Calculated properties

r2SCAN gives TaNbAs3P in Cm (remark: doubtful: it includes the strain energy of another functional's geometry) an energy of mixing from Nb2As3P and Ta2As3P in the C2/m structure of -0.511 meV/atom.
r2SCAN gives TaNb3As6P2 in Cm (remark: doubtful: it includes the strain energy of another functional's geometry) an energy of mixing from Nb2As3P and Ta2As3P in the C2/m structure of 2.812 meV/atom.